First-principles data

Formula, Space group, System, Functional, Remark, Surface formation energy [J m⁻²]
monoclinic AgFeO2(001), C2/c, t_film = 7.4 Å, hybrid DFT (HSE06), doubtful: it includes the strain energy of another functional's geometry, 0.0
tetragonal Zr2PtGa2(100), P4/mbm, t_film = 16.2 Å, DFT (LDA), doubtful: it includes the strain energy of another functional's geometry, 2.2
tetragonal W2Mo5(001), I4/mmm, t_film = 11.0 Å, hybrid DFT (HSE06), doubtful: it includes the strain energy of another functional's geometry, 3.7
tetragonal Sr3Ti2O6(101), I4/mmm, t_film = 11.5 Å, DFT (r2SCAN), -, 1.0
orthorhombic CaMg5Cu2(100), Immm, t_film = 10.2 Å, DFT-PBEsol, -, 0.9
CsPSSe2, Immm, "(110) surface, 22.7 Å film", SCAN+rVV10, doubtful: it includes the strain energy of another functional's geometry, 0.1
monoclinic Ag2Ga2SSe3(100), C2, t_film = 16.3 Å, DFT-PBEsol, -, 0.7
orthorhombic NbW4Mo(010), Amm2, t_film = 9.5 Å, PET-OMat-S (machine-learned potential), -, 3.6
monoclinic Sr2Pt2In(010), C2/c, t_film = 5.9 Å, r2SCAN+SOC, doubtful: it includes the strain energy of another functional's geometry, 1.0
orthorhombic HgZnSeTe(110), Pmn21, t_film = 7.7 Å, r2SCAN+SOC, -, 0.4
Y2RhZn6, P-3m1, "(11-20) surface, 8.4 Å film", DFT (r2SCAN), -, 1.3
monoclinic Pt7Ag4(100), C2/m, t_film = 8.9 Å, EAM (force field), -, 1.3
rhombohedral AgGaTe2(11-20), R3m, t_film = 6.7 Å, PET-MAD-S 1.6 (machine-learned potential), -, 0.2
cubic AuNiSb(110), F-43m, t_film = 8.5 Å, DFT-PBEsol, -, 1.0
tetragonal AuAl8(110), I4/mmm, t_film = 12.0 Å, GAM, -, 1.9
tetragonal Sc5Ag4Zn(101), P4/mmm, t_film = 6.6 Å, SOGGA, doubtful: it includes the strain energy of another functional's geometry, 1.6
rhombohedral Zr3TaC2N2(11-20), R-3m, t_film = 6.4 Å, PET-OMAD-S (machine-learned potential), -, 3.2
orthorhombic MgNiIn(100), Pnma, t_film = 12.8 Å, DFT (r2SCAN), -, 1.2
tetragonal BaCuPS4(100), I-4, t_film = 16.9 Å, AM05, doubtful: it includes the strain energy of another functional's geometry, 0.1
orthorhombic ScAu3(001), Pmmn, t_film = 5.0 Å, DFT (LDA), doubtful: it includes the strain energy of another functional's geometry, 1.3
VHfTaC3, I4mm, "(110) surface, 8.8 Å film", HSE03, doubtful: it includes the strain energy of another functional's geometry, 1.3
tetragonal Sc5PdGa4(110), P4/mmm, t_film = 4.7 Å, BEEF-vdW, doubtful: it includes the strain energy of another functional's geometry, 1.2
orthorhombic ZrMoO4(100), Cmmm, t_film = 13.4 Å, DFT (LDA), doubtful: it includes the strain energy of another functional's geometry, 1.5
monoclinic NaAlSe2(001), C2/m, t_film = 5.6 Å, HISS, doubtful: it includes the strain energy of another functional's geometry, 0.5
Hf2TiNi, P4/mmm, "(110) surface, 6.6 Å film", PET-OMat-S (machine-learned potential), -, 1.5
tetragonal ZrTiNbN3(110), I4mm, t_film = 4.4 Å, DFT-PBEsol, -, 1.4
tetragonal BaPd2InAl(100), P4/nmm, t_film = 9.1 Å, WC, doubtful: it includes the strain energy of another functional's geometry, 0.9
cubic ordered Mg0.5Zn0.5Sc(110), Fm-3m, t_film = 9.7 Å, PET-OMAD-S (machine-learned potential), -, 1.1
tetragonal HgTlCl(100), P4/nmm, t_film = 4.4 Å, r2SCAN+SOC, -, 0.2
monoclinic Hf3N4(001), C2/m, t_film = 5.4 Å, r2SCAN+rVV10, -, 1.8
tetragonal MgBeSn2As4(100), I-4, t_film = 11.6 Å, DFT-PBEsol, -, 0.8
Cu2SiS3, Imm2, "(100) surface, 10.9 Å film", hybrid DFT (HSE06), -, 0.3